## Ag2Ga4Sc3 (space group C2/m, monoclinic), (010) facet, 8.8 Å film
r²SCAN results
average nearest-neighbor distance ⟨dNN⟩: 2.679 angstrom
separation of the film's two opposite outermost atomic planes: 6.887 angstrom
minimum atomic pair distance r_min: 2.505 angstrom

## AlCu5Pt6 (space group Cmmm, orthorhombic)
r2SCAN+SOC results
remark: doubtful: it includes the strain energy of another functional's geometry
enthalpy of formation: -0.35 eV per atom